r²SCAN run on amorphous InGaZnO4, Ga atom (bonded to 4 O; 3.60 Å from the defect) at interstitial H (charge +1; as a hydroxyl; nearest metals Zn at 2.4 Å, Ga at 2.5 Å, In at 2.8 Å, In at 2.9 Å and Zn at 2.9 Å) (remark: such values missed their lab check; a learned potential made the glass; includes a lasting rearrangement of the glass) finished: ⁷¹Ga quadrupolar coupling constant C_Q = 26.8 MHz, quadrupolar asymmetry parameter η_Q = 0.12
LAK on r2SCAN geometries run on amorphous Ga2O3, Ga atom (bonded to 5 O; 3.75 Å from the defect) at an O vacancy holding one H (charge +1; as H on metal; the missing O was bonded to 3 Ga; nearest metals Ga at 1.8 Å, Ga at 2.0 Å, Ga at 2.3 Å, Ga at 3.1 Å and Ga at 3.2 Å) (remark: such values missed their lab check; a learned potential made the glass; the sign means little, as η is near 1) finished: ⁷¹Ga quadrupolar coupling constant C_Q = 19.9 MHz
HSE06 on r2SCAN geometries run on amorphous 1:4:1 indium-gallium-zinc oxide, Ga atom (bonded to 4 O; 3.99 Å from the defect) at an O vacancy holding one H (charge -1; as H on metal; the missing O was bonded to 3 Ga; nearest metals Ga at 1.8 Å, Ga at 2.0 Å, Ga at 2.3 Å, In at 2.8 Å and Ga at 2.9 Å) (remark: such values missed their lab check; a learned potential made the glass; metals trap two of the electrons, and in HSE06 such forms are almost never as stable as charge +1; includes a lasting rearrangement of the glass) finished: ⁷¹Ga quadrupolar coupling constant C_Q = -9.5 MHz
LAK on r2SCAN geometries run on amorphous 2:2:1 indium-gallium-zinc oxide, Ga atom (bonded to 4 O at 1.82 to 1.90 Å) (the lower in coupling of 2 such), defect-free, melt-quenched sample 4 (remark: such values missed their lab check; a learned potential made the glass) finished: ⁷¹Ga quadrupolar coupling constant C_Q = -17.7 MHz
LAK on r2SCAN geometries run on amorphous 3:1:2 indium-gallium-zinc oxide, Ga atom (bonded to 4 O; 3.53 Å from the defect) at an O vacancy holding one H (charge +1; as H on metal; the missing O was bonded to 2 In, 1 Ga and 1 Zn; nearest metals Zn at 1.8 Å, In at 2.0 Å, In at 2.1 Å, Ga at 2.8 Å and Ga at 3.5 Å) (remark: such values missed their lab check; a learned potential made the glass) finished: ⁷¹Ga quadrupolar coupling constant C_Q = 18.8 MHz
r²SCAN run on amorphous Ga-Zn-O with Ga:Zn = 1:1, Ga atom (bonded to 4 O at 1.81 to 1.91 Å), defect-free, melt-quenched sample 2 (remark: such values missed their lab check; a learned potential made the glass) finished: ⁷¹Ga quadrupolar coupling constant C_Q = 16.4 MHz, quadrupolar asymmetry parameter η_Q = 0.85
r²SCAN run on amorphous 1:2:1 indium-gallium-zinc oxide, Ga atom (bonded to 5 O at 1.86 to 2.01 Å), defect-free, melt-quenched sample 3 (remark: such values missed their lab check; a learned potential made the glass) finished: ⁷¹Ga quadrupolar coupling constant C_Q = 7.9 MHz, quadrupolar asymmetry parameter η_Q = 0.55
LAK on r2SCAN geometries run on amorphous 2:1:1 indium-gallium-zinc oxide, Ga atom (bonded to 5 O; to 4 O without the defect; 3.51 Å from the defect) at an O vacancy holding one H (charge +1; as H on metal; the missing O was bonded to 1 Ga and 2 Zn; nearest metals Ga at 1.9 Å, Zn at 2.0 Å, Zn at 2.8 Å, Zn at 3.0 Å and Zn at 3.3 Å) (remark: such values missed their lab check; a learned potential made the glass; the sign means little, as η is near 1) finished: ⁷¹Ga quadrupolar coupling constant C_Q = -12.9 MHz
HSE06 on r2SCAN geometries run on amorphous 1:3:2 indium-gallium-zinc oxide, Ga atom (bonded to 5 O; 3.79 Å from the defect) at an O vacancy (charge 0; the missing O was bonded to 1 In, 1 Ga and 2 Zn; nearest metals Ga at 1.5 Å, Zn at 1.5 Å, Zn at 2.3 Å, In at 2.7 Å and Ga at 3.4 Å) (remark: such values missed their lab check; a learned potential made the glass) finished: ⁷¹Ga quadrupolar coupling constant C_Q = -9.0 MHz
HSE06 on r2SCAN geometries run on amorphous 1:1:2 indium-gallium-zinc oxide, Ga atom (bonded to 4 O at 1.81 to 1.90 Å), defect-free, melt-quenched sample 2 (remark: such values missed their lab check; a learned potential made the glass) finished: ⁷¹Ga quadrupolar coupling constant C_Q = -24.1 MHz
HSE06 on r2SCAN geometries run on amorphous Ga-Zn-O with Ga:Zn = 2:1, Ga atom (bonded to 4 O; 3.07 Å from the defect) at interstitial H (charge -1; as a hydroxyl; nearest metals Ga at 2.5 Å, Ga at 2.5 Å, Zn at 2.6 Å, Zn at 2.7 Å and Ga at 3.1 Å) (remark: such values missed their lab check; a learned potential made the glass; metals trap two of the electrons, and in HSE06 such forms are almost never as stable as charge +1; includes a lasting rearrangement of the glass) finished: ⁷¹Ga quadrupolar coupling constant C_Q = -8.6 MHz
LAK on r2SCAN geometries run on amorphous 1:1:4 indium-gallium-zinc oxide, Ga atom (bonded to 4 O; 3.30 Å from the defect) at an O vacancy holding one H (charge -1; as H on metal; the missing O was bonded to 1 Ga and 2 Zn; nearest metals Zn at 1.6 Å, Zn at 1.7 Å, Zn at 2.1 Å, Zn at 2.2 Å and Zn at 3.3 Å) (remark: such values missed their lab check; a learned potential made the glass; it may ionize in a larger cell; metals trap two of the electrons, and in HSE06 such forms are almost never as stable as charge +1; includes a lasting rearrangement of the glass) finished: ⁷¹Ga quadrupolar coupling constant C_Q = -7.5 MHz
HSE06 on r2SCAN geometries run on amorphous In-Ga-O with In:Ga = 1:5, Ga atom (bonded to 5 O; 2.55 Å from the defect) at interstitial H (charge +1; as a hydroxyl; nearest metals Ga at 2.3 Å, Ga at 2.6 Å, Ga at 2.6 Å, Ga at 2.7 Å and Ga at 2.9 Å) (remark: such values missed their lab check; a learned potential made the glass; the sign means little, as η is near 1) finished: ⁷¹Ga quadrupolar coupling constant C_Q = 11.6 MHz
LAK on r2SCAN geometries run on amorphous 5:1:3 indium-gallium-zinc oxide, Ga atom (bonded to 4 O; 2.98 Å from the defect) at interstitial H (charge -1; as a hydroxyl; nearest metals Zn at 2.3 Å, Zn at 2.6 Å, Zn at 2.6 Å, In at 2.7 Å and Ga at 3.0 Å) (remark: such values missed their lab check; a learned potential made the glass; it may ionize in a larger cell; metals trap two of the electrons, and in HSE06 such forms are almost never as stable as charge +1) finished: ⁷¹Ga quadrupolar coupling constant C_Q = -20.2 MHz
HSE06 on r2SCAN geometries run on amorphous Ga-Zn-O with Ga:Zn = 5:1, Ga atom (bonded to 4 O; 2.99 Å from the defect) at interstitial H (charge -1; as H on metal; nearest metals Ga at 1.6 Å, Ga at 2.1 Å, Ga at 3.0 Å, Ga at 3.1 Å and Zn at 3.3 Å) (remark: such values missed their lab check; a learned potential made the glass; usually not the lowest form at this charge; includes a lasting rearrangement of the glass) finished: ⁷¹Ga quadrupolar coupling constant C_Q = 15.1 MHz
LAK on r2SCAN geometries run on amorphous In-Ga-O with In:Ga = 1:1, Ga atom (bonded to 4 O at 1.80 to 1.86 Å), defect-free, melt-quenched sample 1 (remark: such values missed their lab check; a learned potential made the glass) finished: ⁷¹Ga quadrupolar coupling constant C_Q = -21.4 MHz
r²SCAN run on amorphous In-Ga-O with In:Ga = 3:1, Ga atom (bonded to 5 O; 3.51 Å from the defect) at interstitial H (charge -1; as a hydroxyl; nearest metals In at 2.6 Å, Ga at 2.6 Å, In at 2.8 Å, In at 2.8 Å and In at 3.1 Å) (remark: such values missed their lab check; a learned potential made the glass; it may ionize in a larger cell; metals trap two of the electrons, and in HSE06 such forms are almost never as stable as charge +1; includes a lasting rearrangement of the glass) finished: ⁷¹Ga quadrupolar coupling constant C_Q = 7.8 MHz, quadrupolar asymmetry parameter η_Q = 0.23
LAK on r2SCAN geometries run on amorphous 2:3:1 indium-gallium-zinc oxide, Ga atom (bonded to 6 O; 3.35 Å from the defect) at interstitial H (charge -1; as H on metal; nearest metals In at 1.8 Å, In at 2.1 Å, Ga at 2.9 Å, In at 3.0 Å and Ga at 3.4 Å) (remark: such values missed their lab check; a learned potential made the glass; usually not the lowest form at this charge) finished: ⁷¹Ga quadrupolar coupling constant C_Q = 9.5 MHz
LAK on r2SCAN geometries run on amorphous 1:3:6 indium-gallium-zinc oxide, Ga atom (bonded to 4 O; 3.70 Å from the defect) at an O vacancy holding two H (charge 0; as two H on metals; the missing O was bonded to 1 Ga and 3 Zn; nearest metals Ga at 1.9 Å, Zn at 2.0 Å, Zn at 2.0 Å, Zn at 2.3 Å and Ga at 3.4 Å) (remark: such values missed their lab check; a learned potential made the glass) finished: ⁷¹Ga quadrupolar coupling constant C_Q = -15.2 MHz